Compound & Symmetry & Case & Functional & Average volume per atom [Å3/atom] \\
\hline
Mn2AlN4 & Fd-3m & - & r2SCAN & 9.6 \\
Zr3Mo2Si3 & P63/mcm & no spin & PBE & 17.1 \\
BaCoMnOS2 & Pmm2 & - & r2SCAN & 21.1 \\
Rb2K2ZnP2 & R-3m & - & LAK & 36.4 \\